Simulation summary

Q: What does PBEsol on HSE06 geometries give for the (Ga_{In}–Mg_{In}) defect complex in c-indium oxide (charge 0, spin 1/2, on the In site with 6 O at a mean 2.18 Å and the In site with 6 O at a mean 2.19 Å, about C1 symmetry, nucleus: Ga with 6 O at 2.00 to 2.15 Å, part of the defect, 2.15 Å from the atom with the most spin) (remark: a lower, rearranged state exists; the isotropic part lacks core polarization)?
A: The ⁶⁹Ga isotropic hyperfine coupling is -46.0 MHz and the axial hyperfine coupling constant b of ⁶⁹Ga (with A∥ = a + 2b) is -0.58 MHz.

Q: What does r2SCAN+rVV10//rev-vdW-DF2 give for the sublimation 1/2 Ga2(C6H14NO)2(Me)4(s) → GaC8H20NO(g) (C6H14NO has SMILES CC(C)N([O-])C(C)C) (molecular crystal, space group P-1, 1 formula unit per primitive cell, hypothetical packing copied from the Al analogue) (remark: the same calculation in rev-vdW-DF2 missed its lab check on differences between like compounds)?
A: The energy of sublimation in the static-lattice approximation is 149.9 kJ mol⁻¹ and the heat of sublimation at 298 K is 143.4 kJ mol⁻¹.

Task: estimate the HSE06 result for the (Ga_{Al}–V_{Al}) defect complex in wurtzite aluminum nitride (net spin 2 μB at charge -1 and 1 μB at charge -2) (remark: the carrier changes its orbital on the way; from an extrapolated curve; such barriers missed their lab check, and real ones can be far lower).
Answer: classical activation energy for hole capture at charge -2, from the CC diagram 1.18 eV

Task: estimate the ωB97M-V//r2SCAN+rVV10 result for the reaction O-H* + SiH2(NEt2)2 → O-SiH2(NEt2)* + HNEt2 (first ligand exchange) on hydroxylated m-ZrO2(-111) with 4.5 bridging OH groups per nm² (1.33 nm² cell) (remark: r2SCAN+rVV10 missed its lab check on barriers; a higher saddle may lie on the way; the path ends above the lowest product, and the step's own rise may be far lower).
Answer: energetic span δE, max(E_j − E_i) with state j after state i, desorption included 1.41 eV

Q: What does rev-vdW-DF2 on r2SCAN+rVV10 geometries give for the reaction Si-Si + HCl → Si-Cl + H-Si of one molecule with one Si-Si bond in amorphous H12Si108 (a-Si:H, 10 at.% H) (at one 2.41 Å bond picked as typical, with the attacked Si bonded to 4 Si, and the leaving Si to 4 Si at angles of 90°, 107° and 118° to the bond) (remark: not checked against measurements; a learned potential made the glass; some cells of the glass have a lower form)?
A: The reactant complex energy with respect to the isolated molecule and the empty glass is 0.23 eV.

Task: estimate the ωB97M-V/SMD//B3LYP-D4 result for the aqueous-phase hydrolysis of the Zr-O linkage by water in the Zr(OH)3-OZr(OH)3 cluster representing ZrO2 (1 further explicit water, in pure water, hydrolysis) (remark: this method missed its lab check; the change with temperature is unreliable; the metal has fewer neighbors than in many solids, so may react far more easily than its film; the metal may hold too few waters; ωB97M-V's barriers on metals are below measured ones; forms with a further bridge, which can be much lower, were left out).
Answer: Gibbs free energy barrier at 80 °C (largest rise from the reactants or any preceding minimum) 50.4 kJ mol⁻¹, log10 of the pseudo-first-order Eyring rate constant per bond in s⁻¹ at 80 °C in pure water 5.4, Gibbs free energy barrier at 160 °C (largest rise from the reactants or any preceding minimum) 51.0 kJ mol⁻¹ and log10 of the pseudo-first-order Eyring rate constant per bond in s⁻¹ at 160 °C in pure water 6.8

Task: estimate the rev-vdW-DF2 result for an adlayer of Cp on Al-terminated D023-ZrAl3(110) (1.47 nm² cell).
Answer: WF at 4.8 per nm² 4.06 eV and layer-averaged Bader charge of the adsorbates at a surface density of 4.8 nm⁻² -0.84 e

Task: estimate the r2SCAN on HSE06 geometries result for the (S_{P}–V_{In}) defect complex in zinc-blende indium phosphide in F-43m (charge 0, spin 1, about Cs symmetry) (remark: such values missed their lab check; the ground state is unsure; not corrected for spin contamination; values under 150 MHz may be the supercell's).
Answer: axial ZFS D_SS from the spin-spin interaction alone -994 MHz and unsigned ZFS E value (electron spin dipolar term only) 136 MHz

Q: What does LDA on PBEsol geometries give for Ru randomly substituted for Ni in nickel monoaluminide in Pm-3m (2.8 per 100 lattice sites, or 6% of the Ni sites)?
A: The density of states at the Fermi level is 0.42 states/(eV atom).

Task: estimate the r2SCAN+rVV10 result for a free-standing (001) film of 6 cation layers cut from monoclinic (P21/c) Hf0.5Zr0.5O2 (Hf and Zr in alternate planes, 2×1 cell, bare, doped with 2 Gd for Hf and 1 O vacancy per 53 Å² cell, dopants in the middle layers) (remark: not checked against measurements).
Answer: average bond-vector distortion on doping, cation layer 1 counted from the higher-vacuum-level face of the undoped film 0.29 Å, average bond-vector distortion on doping, cation layer 2 counted from the higher-vacuum-level face of the undoped film 0.49 Å, average bond-vector distortion on doping, cation layer 3 counted from the higher-vacuum-level face of the undoped film 0.50 Å, average bond-vector distortion on doping, cation layer 4 counted from the higher-vacuum-level face of the undoped film 0.18 Å, average bond-vector distortion on doping, cation layer 5 counted from the higher-vacuum-level face of the undoped film 0.09 Å and average bond-vector distortion on doping, cation layer 6 counted from the higher-vacuum-level face of the undoped film 0.05 Å

Task: estimate the rev-vdW-DF2 + harmonic transition-state theory result for inward diffusion of H at the Mo(111) surface (the most weakly bound atom of an adsorbed layer of 15.5 H atoms/nm² (8 per cell), with the others left on the surface, from its most stable site up to 2.15 Å deep to that 2.15 to 4.3 Å deep, no tunneling) (remark: not checked against measurements; the saddle leads to a state with another adatom moved).
Answer: log₁₀(k/s⁻¹) at 200 °C 9.6, log₁₀(k/s⁻¹) at 300 °C 10.3 and log₁₀(k/s⁻¹) at 400 °C 10.7

Task: estimate the r2SCAN+rVV10 result for the band of the Si-N stretch of NH2 bonded to Si (3 modes per cell) at the reacting site before the step N-H* + HfCp(NMe2)3 → N-Hf(C5H5)(NMe2)2* + HNMe2 on β-Si3N4(0001) (NH2: 6.0 nm⁻², NH: 6.0 nm⁻²) (1.5 nm² cell) (remark: such values missed their lab check in r2SCAN+rVV10).
Answer: minimum harmonic wavenumber among the band's modes 833 cm⁻¹, highest harmonic normal-mode frequency within the band 846 cm⁻¹, harmonic IR band position for out-of-plane polarization 846 cm⁻¹ and harmonic wavenumber for an electric field parallel to the surface 833 cm⁻¹

Task: estimate the r2SCAN with half a core hole result for an O atom (neighbours Ga at 1.87 Å (which has 4 O), Ga at 1.89 Å (4 O), Ga at 2.03 Å (5 O), Zn at 2.49 Å (5 O)) in non-crystalline Ga-Zn oxide of metal composition Ga:Zn = 5:1 (defect-free, quenched sample 8, 1 eV broadening, energy scale calibrated to ZnO's measured peak) (remark: not checked against measurements; a learned potential made the glass).
Answer: maximum cross-section σ_max of the 1st of 3 O K-edge absorption peaks 1.02 Mb, O K-edge absorption cross section at the 2nd of 3 peaks 1.02 Mb and σ_abs at the 3rd of 3 O K-edge peaks 0.43 Mb

Task: estimate the transition-state theory with Eckart tunneling on PBE0-D3(BJ)//ωB97X-D3(BJ) result for the gas-phase protolysis MoCp2Cl2 + HI → MoCpCl2I + CpH (remark: the same calculation in ωB97M-V missed its lab check on rates; needs a change of spin, so may be far slower).
Answer: log₁₀ k_∞ at 100 °C (triplet PES, k_∞ in cm³ molec⁻¹ s⁻¹) -31.3, log₁₀ k_∞ at 200 °C (triplet PES, k_∞ in cm³ molec⁻¹ s⁻¹) -27.5, log₁₀ k_∞ at 300 °C (triplet PES, k_∞ in cm³ molec⁻¹ s⁻¹) -25.0 and log₁₀ k_∞ at 400 °C (triplet PES, k_∞ in cm³ molec⁻¹ s⁻¹) -23.2

Q: What does HSE06-D3//r2SCAN+rVV10 give for iPrOH adsorbed on aminated monoclinic HfO2(001), with 3.8 bridging NH2 and 3.8 bridging OH per nm² (coverage 0.95 per nm², intact) (remark: not checked against measurements; the surface is metastable, as it has a lower form)?
A: The electronic adsorption energy ΔE_ads, exothermic negative is -1.10 eV.

Q: What does LAK with a full core hole on r2SCAN geometries give for an O atom (neighbours Zn at 2.03 Å (which has 5 O), In at 2.14 Å (6 O), Zn at 2.15 Å (4 O), In at 2.19 Å (5 O)) in non-crystalline In-Zn oxide of metal composition In:Zn = 1:2 (defect-free, quenched sample 4, 1 eV broadening, energy scale calibrated to ZnO's measured peak) (remark: not checked against measurements; a learned potential made the glass)?
A: The maximum cross-section σ_max of the 1st of 2 O K-edge absorption peaks is 1.00 Mb and the O K-edge absorption cross section at the 2nd of 2 peaks is 0.77 Mb.

Task: estimate the HSE06 on r2SCAN geometries result for an O atom (bonded to 2 In and 2 Zn; 3.24 Å from the defect) at an O vacancy (charge +2; the missing O was bonded to 3 In; nearest metals In at 2.3 Å, In at 2.7 Å, In at 2.8 Å, Zn at 2.9 Å and Zn at 3.0 Å) in amorphous In-Zn oxide (In:Zn = 2:1) (remark: such values missed their lab check; a learned potential made the glass; includes a lasting rearrangement of the glass).
Answer: nuclear quadrupole coupling constant C_Q of ¹⁷O 1.12 MHz

Task: estimate the DD-PBE0 on HSE06 geometries result for vanadium (V, which isn't a vacancy) on Si's site next to a vacancy of C in 4H-SiC in P63mc (4H polytype, charge 0, spin 1/2, on the hexagonal site of C and the hexagonal site of Si, about Cs symmetry, nucleus: Si with 4 C at 1.87 to 1.90 Å, 3.13 Å from the atom with the most spin, mean of 4 alike).
Answer: integrated spin magnetization in the atom's Voronoi volume 0.006 electrons

Task: estimate the r2SCAN molecular dynamics result for the recoil ejection of Zn from the surface of bare (10-10) surface of wurtzite ZnO (kick along the outward normal to the Zn atom, which has 3 Zn-O bonds to the surface and lies 0.34 Å below the highest atom, 1.34 nm² cell at 0 K, one trajectory after a recoil of 9.847 eV).
Answer: sphere-integrated magnetic moment on the Zn after 9.73 fs 0.00 μB, sphere-integrated magnetic moment on the Zn after 20.5 fs 0.00 μB, sphere-integrated magnetic moment on the Zn after 32.82 fs 0.00 μB, sphere-integrated magnetic moment on the Zn after 45.03 fs 0.30 μB, sphere-integrated magnetic moment on the Zn after 62.19 fs 0.32 μB and sphere-integrated magnetic moment on the Zn after 83.18 fs 0.27 μB

Task: estimate the HSE06 result for the (Be_{C}–Be_{C}) defect complex in carbon in Fd-3m (in its lowest form at each charge).
Answer: (0/-) defect level above the top of the valence band 1.23 eV, shift per unit pressure of the (0/-1) defect level measured from the valence band edge, E_T − E_V 6 meV/GPa and pressure coefficient of E_C − ε(0/-1) 0 meV/GPa

Task: estimate the r2SCAN+rVV10 result for tetragonal (P42/nmc) ZrO2 with Y on 6.25% of the cation sites and V on 6.25% of the cation sites (stress-free, one quasi-random Zr28Y2V2O64 cell) (remark: this method missed its lab check).
Answer: energy relative to the polar orthorhombic Pca2_1 phase -37.9 meV per formula unit

Q: What does PBEsol give for vacancy-mediated diffusion of substitutional Ti paired with a vacancy on the Al sublattice along the Σ3 (111)[1-10] symmetric tilt boundary of CsCl-type RhAl (remark: not checked against measurements)?
A: The activation energy for migration along [1-10] is 2.73 eV, the activation energy for migration along [11-2] is 2.73 eV, the minimum migration barrier over directions, relative to the bulk value is -0.11 eV and the migration barrier in the easiest direction minus the bulk's, plus the segregation energy is -1.34 eV.

Q: What does G0W0@ωB97X-D3(BJ)//ωB97X-D3(BJ) give for gaseous HCN (name: hydrogen cyanide)?
A: The vertical ionization energy from occupied level 1 (counted from the HOMO, degenerate levels as one) is 13.7 eV and the vertical ionization energy from occupied level 2 (counted from the HOMO, degenerate levels as one) is 14.2 eV.

Q: What does r²SCAN give for an O atom (bonded to 2 Ga and 2 Zn; 3.80 Å from the defect) at an O vacancy with one H 3.0 Å away (charge -1; as H on metal; the missing O was bonded to 1 In and 2 Zn; the metals nearest to the vacant site are In at 1.5 Å, Zn at 1.7 Å, Zn at 2.6 Å, Ga at 3.1 Å and Zn at 3.1 Å) in amorphous oxide with a metal composition of In:Ga:Zn = 1:1:4 (remark: not checked against measurements; a learned potential made the glass; metals trap two of the electrons, and in HSE06 such forms are almost never as stable as charge +1; without the cell's charged background, about 0.2 eV higher per unit of positive charge; with the core hole its sign may differ)?
A: The ΔE_B(O 1s, initial state) with respect to the pristine-film O average is 1.30 eV and the O 1s binding energy shift in the initial-state approximation, relative to the same atom without the defect is -0.12 eV.